DFT results

Nb3Al2C (P4_132, cubic), r2SCAN structure | PBEsol + Boltzmann transport with a constant mean free path (remark: the same calculation in r2SCAN missed its lab check) | apparent carrier density from the size of the mean Hall coefficient at 295 K: 0.435 ×10²² cm⁻³ | Hall mobility at 295 K per nm of mean free path: 3.93 cm²/(V s)